Simulation summary

A defect pair of Al-site Mg and Al-site Mg in α-aluminum oxide (space group R3̄c, No. 167) (charge +1, spin 3/2, about C1 symmetry, nucleus: O with 4 Al at 1.87 to 2.04 Å, 2.49 Å from the atom with the most spin) was studied in r2SCAN on HSE06 geometries (remark: the ground state is unsure; in a test radical the isotropic part was over 25% off the all-electron value), where its isotropic ¹⁷O hyperfine constant A_iso equals -8.44 MHz and its anisotropic part b of the ¹⁷O hyperfine interaction (A∥ = a_iso + 2b) equals -9.68 MHz. Within r2SCAN on HSE06 geometries, Hf-site Ti in hafnon (hafnium silicate) (charge +1, spin 1/2, about C1 symmetry, nucleus: O with 1 Si at 1.61 Å, 1 Hf at 2.21 Å and 1 Ti at 2.23 Å, 2.5 Å from the atom with the most spin) (remark: in a test radical the isotropic part was over 25% off the all-electron value) is found to have an isotropic ¹⁷O hyperfine constant A_iso of -7.87 MHz and an anisotropic part b of the ¹⁷O hyperfine interaction (A∥ = a_iso + 2b) of -9.89 MHz. Within DD-PBE0 on HSE06 geometries, O-site S in monoclinic zirconium dioxide (charge +3, spin 1/2, on the O site with 3 Zr at a mean 2.09 Å, about C1 symmetry, nucleus: O with 1 S at 1.64 Å and 3 Zr at 2.25 to 2.38 Å, 1.64 Å from the atom with the most spin) (remark: this charge is never the stable one) is found to have an isotropic ¹⁷O hyperfine constant A_iso of -12.5 MHz, an anisotropic part b of the ¹⁷O hyperfine interaction (A∥ = a_iso + 2b) of -19.4 MHz, an e²qQ/h for ¹⁷O of -8.00 MHz and a spin density integrated over the atom's Voronoi cell of 0.104 electrons. A defect pair of Ge-site P and Ge-site Y in α-quartz germania (charge +1, spin 1/2, about C1 symmetry, nucleus: O with 1 Ge at 1.81 Å and 1 Y at 2.48 Å, with the most spin) was studied in DD-PBE0 on HSE06 geometries (remark: a lower, rearranged state exists), where its isotropic ¹⁷O hyperfine constant A_iso equals -52.3 MHz, its anisotropic part b of the ¹⁷O hyperfine interaction (A∥ = a_iso + 2b) equals -138 MHz, its e²qQ/h for ¹⁷O equals -14.7 MHz and its spin density integrated over the atom's Voronoi cell equals 0.955 electrons. Co on Ti's site in anatase TiO2 (space group I41/amd) (charge +1, spin 1, about Cs symmetry, nucleus: O with 3 Ti at 1.92 to 1.99 Å, 4.22 Å from the atom with the most spin, mean of 2 alike) was studied in HSE (remark: a lower, rearranged state exists), where its isotropic ¹⁷O hyperfine constant A_iso equals -3.15 MHz, its anisotropic part b of the ¹⁷O hyperfine interaction (A∥ = a_iso + 2b) equals -2.43 MHz, its e²qQ/h for ¹⁷O equals -1.20 MHz, its quadrupolar asymmetry parameter ηQ equals 0.75, its spin density integrated over the atom's Voronoi cell equals 0.026 electrons and its site-projected net spin of s character (PAW sphere) equals 0.001 electrons. Within DD-PBE0 on HSE06 geometries, Os on Hf's site in monoclinic HfO2 (space group P21/c) (charge +2, spin 1, about C1 symmetry, nucleus: O with 1 Os at 1.88 Å and 2 Hf at 2.22 to 2.26 Å, 1.88 Å from the atom with the most spin) is found to have an isotropic ¹⁷O hyperfine constant A_iso of -7.72 MHz, an anisotropic part b of the ¹⁷O hyperfine interaction (A∥ = a_iso + 2b) of -8.67 MHz, an e²qQ/h for ¹⁷O of -5.38 MHz and a spin density integrated over the atom's Voronoi cell of 0.147 electrons. Within r2SCAN on HSE06 geometries, a defect pair of Hf-site Ga and an O vacancy in HZO (HfZrO₄) (space group Pc, No. 7) (polar orthorhombic phase, Hf and Zr in alternate (001) planes, charge +2, spin 1/2, on the O site with 2 Hf and 1 Zr at a mean 2.11 Å, about C1 symmetry, nucleus: O with 2 Zr at 2.13 to 2.45 Å and 2 Hf at 2.18 to 2.25 Å, 2.79 Å from the atom with the most spin) (remark: in a test radical the isotropic part was over 25% off the all-electron value) is found to have an isotropic ¹⁷O hyperfine constant A_iso of -8.10 MHz and an anisotropic part b of the ¹⁷O hyperfine interaction (A∥ = a_iso + 2b) of -6.99 MHz. Within DD-PBE0 on HSE06 geometries, Y-site Zn in bixbyite yttria (charge 0, spin 1/2, on the Y site with 6 O at a mean 2.28 Å, about C1 symmetry, nucleus: O with 1 Zn at 2.21 Å and 3 Y at 2.29 to 2.33 Å, 2.95 Å from the atom with the most spin) (remark: a lower, rearranged state exists) is found to have an isotropic ¹⁷O hyperfine constant A_iso of -6.36 MHz, an anisotropic part b of the ¹⁷O hyperfine interaction (A∥ = a_iso + 2b) of -7.38 MHz, an e²qQ/h for ¹⁷O of -3.22 MHz and a spin density integrated over the atom's Voronoi cell of 0.042 electrons. Within PBEsol on HSE06 geometries, a defect pair of Zr-site La and Zr-site Y in zirconium silicate (ZrSiO₄) (space group I4₁/amd, No. 141) (charge 0, spin 1, about C1 symmetry, nucleus: O with 1 Si at 1.65 Å and 2 Zr at 2.18 to 2.30 Å, 2.27 Å from the atom with the most spin) (remark: the defect's images may have set the spin's place) is found to have an isotropic ¹⁷O hyperfine constant A_iso of -15.8 MHz, an anisotropic part b of the ¹⁷O hyperfine interaction (A∥ = a_iso + 2b) of -22.4 MHz, an e²qQ/h for ¹⁷O of 3.10 MHz and a spin density integrated over the atom's Voronoi cell of 0.282 electrons. A defect pair of Si-site Mg and an interstitial Li atom in alpha-quartz silica (charge 0, spin 1/2, about C1 symmetry, nucleus: O with 2 Si at 1.60 to 1.63 Å, 2.53 Å from the atom with the most spin) was studied in r2SCAN on HSE06 geometries (remark: in a test radical the isotropic part was over 25% off the all-electron value), where its isotropic ¹⁷O hyperfine constant A_iso equals -11.7 MHz and its anisotropic part b of the ¹⁷O hyperfine interaction (A∥ = a_iso + 2b) equals -11.9 MHz. Within PBEsol on HSE06 geometries, a defect pair of In-site Ga and In-site Ga in bixbyite indium(III) oxide (space group Ia3̄, No. 206) (charge +1, spin 1/2, on the In site with 6 O at a mean 2.18 Å and the In site with 6 O at a mean 2.19 Å, about C1 symmetry, nucleus: O with 1 Ga at 2.08 Å and 2 In at 2.19 to 2.31 Å, with the most spin) is found to have an isotropic ¹⁷O hyperfine constant A_iso of -24.7 MHz, an anisotropic part b of the ¹⁷O hyperfine interaction (A∥ = a_iso + 2b) of -86.4 MHz, an e²qQ/h for ¹⁷O of -7.49 MHz and a spin density integrated over the atom's Voronoi cell of 0.586 electrons. Within r2SCAN on HSE06 geometries, a defect pair of Ga-site Fe and Ga-site Li in β-gallium(III) oxide (charge -1, spin 2, on the Ga site with 4 O at a mean 1.84 Å and the Ga site with 6 O at a mean 2.00 Å, about C1 symmetry, nucleus: O with 1 Fe at 1.70 Å, 1 Ga at 2.03 Å and 1 Li at 2.09 Å, 1.7 Å from the atom with the most spin) (remark: in a test radical the isotropic part was over 25% off the all-electron value) is found to have an isotropic ¹⁷O hyperfine constant A_iso of -10.2 MHz and an anisotropic part b of the ¹⁷O hyperfine interaction (A∥ = a_iso + 2b) of 10.2 MHz.